DFT results

| Compound | Space group | Case | Functional | Remark | Result |
|---|---|---|---|---|---|
| Al₁₄Ca₁₁O₃₂ | #5 | point defect Oᵢ | r²SCAN, against HSE06's band edges | - | donor ionisation energy (EC − ED) 4.30 eV; acceptor level above the VBM 2.59 eV; depth of the deepest CTL from the closest band edge 2.30 eV |
| InMg₂AgTe₄ | #121 | point defect Cu(In) | r²SCAN+rVV10, against HSE06's band edges | - | donor ionisation energy (EC − ED) 1.87 eV; depth of the deepest CTL from the closest band edge 0.63 eV; defect emission peak energy 0.50 eV; classical capture barrier height in the configuration coordinate diagram 0.48 eV |
| CdMg₄Te₅ | #156 | point defect Bi(Te) | r²SCAN+rVV10, against HSE06's band edges | - | donor ionisation energy (EC − ED) 2.09 eV; acceptor level above the VBM 1.08 eV; depth of the deepest CTL from the closest band edge 1.08 eV |
| AgBS2 | I-42d | Cr on B's site | r²SCAN, against HSE06's band edges | - | donor ionisation energy (EC − ED) 2.22 eV; acceptor level above the VBM 1.72 eV; depth of the deepest CTL from the closest band edge 1.29 eV |
| AlGa₂InO₆ | #15 | point defect Cuᵢ | a hydrogen-like model (on r²SCAN's band mass) | a hydrogen-like estimate | donor ionisation energy (EC − ED) 0.04 eV |
| CdHgTe₂ | #115 | point defect Pᵢ | r²SCAN+rVV10, against HSE06's band edges | - | donor ionisation energy (EC − ED) 0.27 eV; depth of the deepest CTL from the closest band edge 0.34 eV |
| Th₂Se₅ | #60 | point defect Nb(Th) | r²SCAN, against HSE06's band edges | - | donor ionisation energy (EC − ED) 1.31 eV; acceptor level above the VBM 0.40 eV; depth of the deepest CTL from the closest band edge 0.40 eV |
| wurtzite ZnSe | - | point defect Bi(Se) | r²SCAN, against HSE06's band edges | - | donor ionisation energy (EC − ED) 1.83 eV; acceptor level above the VBM 1.24 eV; depth of the deepest CTL from the closest band edge 1.22 eV |